Q: What does r²SCAN give for a random substitutional alloy of ZnSe0.929O0.071 in P63mc, No. 186?
A: The heat of mixing is 35.9 meV/atom, the regular solution parameter Ω is 1.083 eV per shared site, the calculated density is 5.33 g cm⁻³ and the volume in excess of the Vegard's law prediction is -0.2 %.

Task: estimate the r²SCAN result for a random substitutional alloy of V0.5Mg0.5B2 in P6/mmm, No. 191.
Answer: heat of mixing 21.9 meV/atom, regular solution parameter Ω 0.263 eV per shared site, calculated density 3.87 g cm⁻³ and volume in excess of the Vegard's law prediction -1.8 %

Task: estimate the r²SCAN+rVV10 result for a random substitutional alloy of Sc0.25Ti0.75Te in P63/mmc, No. 194.
Answer: heat of mixing -13.9 meV/atom, regular solution parameter Ω -0.149 eV per shared site, calculated density 6.24 g cm⁻³ and volume in excess of the Vegard's law prediction -0.4 %

Q: What does r²SCAN+rVV10 give for a random substitutional alloy of Cu2CdSnTe3.6S0.4 in I-42m, No. 121?
A: The heat of mixing is 11.1 meV/atom, the regular solution parameter Ω is 0.246 eV per shared site, the calculated density is 6.00 g cm⁻³ and the volume in excess of the Vegard's law prediction is -0.1 %.

Task: estimate the r²SCAN result for a random substitutional alloy of Ni2.25Fe0.75Ge in Pm-3m, No. 221.
Answer: heat of mixing 41.6 meV/atom, regular solution parameter Ω 0.296 eV per shared site, spin magnetisation per atom 0.49 μB per atom, calculated density 9.00 g cm⁻³ and volume in excess of the Vegard's law prediction 0.4 %

Task: estimate the r²SCAN+rVV10 result for a random substitutional alloy of W0.872Sn0.128S2 in R3m, No. 160 (remark: The semilocal gap was 0.05 eV narrower at other k-points than at the end members' valleys, so the gap is too wide by about that).
Answer: heat of mixing 95.1 meV/atom, regular solution parameter Ω 2.554 eV per shared site, calculated density 7.06 g cm⁻³ and volume in excess of the Vegard's law prediction 0.6 %

Task: estimate the r²SCAN+rVV10 result for a random substitutional alloy of CdMgSe (88.6% Cd) in P63mc, No. 186.
Answer: heat of mixing 1.1 meV/atom, regular solution parameter Ω 0.022 eV per shared site, calculated density 5.35 g cm⁻³ and volume in excess of the Vegard's law prediction 0.0 %

Task: estimate the r²SCAN+rVV10 result for a random substitutional alloy of Mo(Se0.8635Te0.1365)2 in R3m, No. 160.
Answer: heat of mixing 7.7 meV/atom, regular solution parameter Ω 0.098 eV per shared site, calculated density 6.89 g cm⁻³ and volume in excess of the Vegard's law prediction 0.8 %